Computed values

RbSb2 (C2/m), (20-1)-oriented surface, Sb-terminated, with Sb and Rb beneath / r²SCAN+rVV10 / Sb surface-atom displacement along the outward normal, referenced to the slab center: -0.14 Å
Ag2F5 (P-1), (10-2)-oriented surface, F-terminated, with F and F beneath / DFT (r2SCAN) / F surface-atom displacement along the outward normal, referenced to the slab center: -0.02 Å
Na2Mg2FeH8 (Pbam), (100) surface, ending in 2 H over H / DFT (r2SCAN) / H surface-atom displacement along the outward normal, referenced to the slab center: -0.13 Å
K2Ca(SO4)2·H2O (P21/m), (010) surface, ending in K over 2 O / DFT (r2SCAN) / K surface-atom displacement along the outward normal, referenced to the slab center: -0.18 Å
Sc6GeS4 (Cmcm), (001) surface, ending in half a plane of Sc over S and Sc / DFT (r2SCAN) / Sc surface-atom displacement along the outward normal, referenced to the slab center: -0.35 Å
Cs4Re6C4N4S9 (P-1), (01-1)-oriented surface, N-terminated, with N and Cs beneath / r²SCAN+rVV10 / N surface-atom displacement along the outward normal, referenced to the slab center: -0.17 Å
ScAlB2O6 (R-3), (10-14)-oriented surface, O-terminated, with O and B beneath / DFT (r2SCAN) / O surface-atom displacement along the outward normal, referenced to the slab center: -0.09 Å
Bi3La5 (P63/mcm), (10-10)-oriented surface, Bi-terminated, with La beneath / r²SCAN+rVV10 / Bi surface-atom displacement along the outward normal, referenced to the slab center: 0.02 Å
Ruddlesden-Popper ZrBa2S4, (110)-oriented surface, terminated by half a plane of S, with Ba2ZrS2 beneath / r²SCAN+rVV10 / S surface-atom displacement along the outward normal, referenced to the slab center: -0.27 Å
Mg5CrS6 (C2/m), (131) surface, ending in Mg5CrS6 over Mg5CrS6 / DFT (r2SCAN) / S surface-atom displacement along the outward normal, referenced to the slab center: 0.07 Å / Mg surface-atom displacement along the outward normal, referenced to the slab center: -0.13 Å / Cr surface-atom displacement along the outward normal, referenced to the slab center: -0.01 Å
Mo3Co2N (P4132), (110) surface, ending in half a plane of Mo2N2 over Mo / DFT (r2SCAN) / Mo surface-atom displacement along the outward normal, referenced to the slab center: -0.40 Å / N surface-atom displacement along the outward normal, referenced to the slab center: -0.15 Å
Bi2BaO5 (Cmcm), (010)-oriented surface, terminated by 3 O, with 2 Bi beneath / DFT (r2SCAN) / O surface-atom displacement along the outward normal, referenced to the slab center: -0.29 Å
fergusonite lanthanum orthoniobate, (110)-oriented surface, La-terminated, with O beneath / DFT (r2SCAN) / La surface-atom displacement along the outward normal, referenced to the slab center: -0.26 Å
TlCdBr3 (Pnma), (102) surface, ending in Tl over Br / r²SCAN+rVV10 / Tl surface-atom displacement along the outward normal, referenced to the slab center: -0.33 Å
diiron silicide (P-62m), (10-10)-oriented surface, Fe-terminated, with Si, Fe and Fe2Si beneath / DFT (r2SCAN) / Fe surface-atom displacement along the outward normal, referenced to the slab center: -0.16 Å
IrNbSi (Pnma), (100)-oriented surface, Nb-terminated, with Ir beneath / DFT (r2SCAN) / Nb surface-atom displacement along the outward normal, referenced to the slab center: -0.28 Å
PtScGe (Pnma), (100)-oriented surface, terminated by half a plane of Sc, with PtGe beneath / DFT (r2SCAN) / Sc surface-atom displacement along the outward normal, referenced to the slab center: -0.40 Å
MgSrBaAsP (Cmc21), (100)-oriented surface, MgSrBaAsP-terminated, with MgSrBaAsP beneath / r²SCAN+rVV10 / Ba surface-atom displacement along the outward normal, referenced to the slab center: -0.09 Å / Sr surface-atom displacement along the outward normal, referenced to the slab center: -0.14 Å / Mg surface-atom displacement along the outward normal, referenced to the slab center: -0.03 Å / As surface-atom displacement along the outward normal, referenced to the slab center: 0.13 Å / P surface-atom displacement along the outward normal, referenced to the slab center: -0.25 Å
zinc diazide (P21/c), (010)-oriented surface, N-terminated, with N beneath / r²SCAN+rVV10 / N surface-atom displacement along the outward normal, referenced to the slab center: -0.09 Å
MgCu4In (F-43m), (110) surface, ending in half a plane of Cu over MgCu2In / DFT (r2SCAN) / Cu surface-atom displacement along the outward normal, referenced to the slab center: -0.26 Å
PdNiF6 (R-3), (10-11)-oriented surface, terminated by half a plane of Ni, with F beneath / r²SCAN+U / Ni surface-atom displacement along the outward normal, referenced to the slab center: -1.45 Å
marcasite-type OsAs2, (101)-oriented surface, As-terminated, with Os beneath / DFT (r2SCAN) / As surface-atom displacement along the outward normal, referenced to the slab center: -0.07 Å
Sr3Se2S (Immm), (001) surface, ending in half a plane of SrS over Sr / r²SCAN+rVV10 / Sr surface-atom displacement along the outward normal, referenced to the slab center: -0.19 Å / S surface-atom displacement along the outward normal, referenced to the slab center: -0.12 Å
NbZrP (Pnma), (100)-oriented surface, P-terminated, with Nb beneath / DFT (r2SCAN) / P surface-atom displacement along the outward normal, referenced to the slab center: -0.13 Å
Sc2SeS2 (Immm), (103)-oriented surface, S-terminated, with Sc2Se beneath / DFT (r2SCAN) / S surface-atom displacement along the outward normal, referenced to the slab center: 0.29 Å
W7Ti (Im-3m), (211)-oriented surface, terminated by half a plane of W, with TiW3 beneath / DFT (r2SCAN) / W surface-atom displacement along the outward normal, referenced to the slab center: -0.24 Å
CrSmS3 (Pnma), (001)-oriented surface, S-terminated, with Sm beneath / DFT (r2SCAN) / S surface-atom displacement along the outward normal, referenced to the slab center: 0.08 Å
Zn3Ho (Pnma), (101)-oriented surface, Zn-terminated, with Ho beneath / DFT (r2SCAN) / Zn surface-atom displacement along the outward normal, referenced to the slab center: -0.20 Å
ZnBa2Se3 (Pnma), (100)-oriented surface, terminated by half a plane of Ba, with Se beneath / r²SCAN+rVV10 / Ba surface-atom displacement along the outward normal, referenced to the slab center: -0.48 Å
PtLi8O6 (R-3), (2-1-13)-oriented surface, Li-terminated, with Li, Li and O beneath / DFT (r2SCAN) / Li surface-atom displacement along the outward normal, referenced to the slab center: -0.04 Å
Ti3Se4 (C2/m), (20-1)-oriented surface, Se-terminated, with Se and Ti beneath / DFT (r2SCAN) / Se surface-atom displacement along the outward normal, referenced to the slab center: 0.02 Å
Pt2HfCa (P4/mmm), (100)-oriented surface, terminated by half a plane of Pt, with CaHf beneath / DFT (r2SCAN) / Pt surface-atom displacement along the outward normal, referenced to the slab center: -0.28 Å